Calculated properties

At the DFT (r2SCAN) level, CrRh [Cmmm, #65] shows a Cr 3d contribution to N(EF) in states per eV per Cr atom of 0.76 and a Rh 4d contribution to N(EF) in states per eV per Rh atom of 0.62.

According to r2SCAN+U, Y2NiRhO6 [C2/m] has a ΔE_hull of 89 meV/atom and a crystallographic density Dx of 6.32 g/cc.

According to r2SCAN+rVV10, CsLi2Br3 [Immm, #71] has a mean atomic volume of 28 Å^3/atom.

At the r2SCAN+rVV10 level, FrInP2S7 [C2] shows a minimum P–S interatomic distance of 2.02 angstrom, a minimum In–S interatomic distance of 2.60 angstrom and a minimum Fr–S interatomic distance of 3.58 angstrom.